Simulation summary

## Rb3YbV2O8 (rubidium ytterbium vanadium oxide) (space group P-3m1, #164)
HSE06 results
calculated Eg (direct): 4.76 eV

## CuS2O6F2 (copper(II) fluorosulfate) (space group P-1, #2)
HSE06 results
calculated Eg (direct): 4.18 eV

## C14H19IN2 (space group P-1, #2)
r2SCAN+rVV10 results
calculated Eg (direct): 3.83 eV
calculated energy gap including spin-orbit interaction: 3.61 eV

## MgAgAs-type ScAuSn
HSE06 results
calculated Eg (direct): 1.68 eV
calculated energy gap including spin-orbit interaction: 0.16 eV
calculated direct band gap with SOC: 1.57 eV

## NaInPo2 (space group I4/mcm, #140)
HSE06 results
calculated Eg (direct): 0.97 eV
calculated energy gap including spin-orbit interaction: 0.29 eV
calculated direct band gap with SOC: 0.38 eV

## Cs3ScSe3 (cesium scandium selenide) (space group C2/m, #12)
r2SCAN+rVV10 results
calculated Eg (direct): 2.55 eV

## Na2PuBr5 (space group Cmcm)
HSE06 results
calculated Eg (direct): 3.53 eV

## NaSrLaH6 (sodium strontium lanthanum hydride) (space group P3, #143)
HSE06 results
calculated Eg (direct): 4.56 eV
calculated energy gap including spin-orbit interaction: 3.99 eV